First-principles data

| compound | case | method | remark | initial-state ΔBE(Zn 1s) vs. the Zn mean in the defect-free film [eV] | initial-state Zn 1s core-level binding energy shift relative to the same atom in the defect-free structure [eV] |
|---|---|---|---|---|---|
| amorphous oxide of Ga and Zn in the atomic ratio 1:1 | Zn atom (bonded to 4 O; 1.83 Å from the defect) at an O vacancy (charge +2; the missing O was bonded to 2 Ga and 1 Zn; nearest metals Zn at 1.8 Å, Ga at 2.0 Å, Ga at 2.4 Å, Ga at 3.0 Å and Zn at 3.2 Å) | r2SCAN | not checked against measurements; a learned potential made the glass; without the cell's charged background, about 0.2 eV higher per unit of positive charge; with the core hole its sign may differ | 0.34 | 0.23 |
| amorphous In-Zn oxide (In:Zn = 1:5) | Zn atom (bonded to 5 O; to 4 O without the defect; 3.70 Å from the defect) at an O vacancy with one H 2.6 Å away (charge +1; as H on metal; the missing O was bonded to 1 In and 3 Zn; the metals nearest to the vacant site are Zn at 2.4 Å, Zn at 2.6 Å, Zn at 2.7 Å, In at 2.9 Å and Zn at 3.1 Å) | r2SCAN | not checked against measurements; a learned potential made the glass; includes a lasting rearrangement of the glass; without the cell's charged background, about 0.2 eV higher per unit of positive charge; with the core hole its sign may differ | -0.14 | -0.02 |
| amorphous oxide of Ga and Zn in the atomic ratio 1:5 | Zn atom (bonded to 4 O; 3.33 Å from the defect) at an O vacancy holding two H (charge +2; as one H on metal and a hydroxyl; the missing O was bonded to 2 Ga and 1 Zn; nearest metals Ga at 1.7 Å, Zn at 2.0 Å, Ga at 2.9 Å, Zn at 3.0 Å and Ga at 3.3 Å) | r2SCAN | not checked against measurements; a learned potential made the glass; without the cell's charged background, about 0.2 eV higher per unit of positive charge; with the core hole its sign may differ | 0.18 | 0.05 |